DFT results

Crystal & Space group & Functional & Average Sb BEC [e] & Greatest of the three principal refractive indices \\
\hline
orthorhombic La$_{2}$CuSbSe$_{5}$ & Pnma & derived from perturbation theory for the dielectric response (r2SCAN) & 5.51 & 3.74 \\